Computed values

formula  symmetry  system  method  result  measured
CuI  P3m1  atomically thin sheet, N = 3 layers  HSE06  theoretical bandgap 3.0 eV  bulk CuI (γ, F-43m): band gap 3.1 eV (direct)
Ru$_2$AlGe  P4/mmm  -  AM05  cell volume per atom 13 Å³/atom  -
Cs$_5$RbCl$_6$ (10$\bar{1}$0)  P$\bar{3}$m1  4.2 Å slab  PBEsol  conduction band minimum below the vacuum level 1.3 eV  -
ordered Hf$_{0.5}$Ti$_{0.5}$N (11$\bar{2}$0)  P$\bar{6}$m2  4.6 Å slab  PET-OMAD-S (machine-learned potential)  surface formation energy 2.6 J m-2  -
K$_2$RhF$_6$  -  film, in (10$\bar{1}$0) orientation,, ≈10 Å thick, K → Cs substitution at the outermost K sites  r2SCAN  net magnetic moment μ 0.1 Bohr magnetons per atom  -
ordered Ge$_{0.75}$Si$_{0.25}$ (11$\bar{2}$0)  R3m  slab thickness 9.9 Å, H-passivated  PBE  IP 4.3 eV  -
Cd2SeTe  P3m1  (11-20) surface, 6.6 Å film  LDA  surface formation energy 0.3 J m-2  -
PdTe  -  (11-20) film, about 10 Å thick, with Ca for the outermost Pd  PBEsol  work function Φ 4.0 eV  -
Cs$_2$Nb$_2$I$_3$Br$_3$  Amm2  selenium substituting for iodine (Se$_{I}$) (5-fold site), on 1 of 9 sublattice sites  LDA  substitution energy E$_{sub}$ 0.5 eV  -
rutile NiF2  P42/mnm  neutral F interstitial, 24-atom cell  PBEsol  total magnetization of the cell 1 μB; largest single-site spin moment (m$_{max}$) 1.769 μB  -
YCl  R$\bar{3}$m  atomically thin sheet, N = 2 layers  rev-vdW-DF2  work function Φ 5.0 eV  -
Sn$_2$S$_2$SeTe  P3m1  arsenic substituting for sulfur (As$_{S}$) (site 1 of 2), x_As = 12.5%  PBE+D3(BJ)  DOS within ~0.4 eV of E$_F$ 0.335 states/eV per atom  -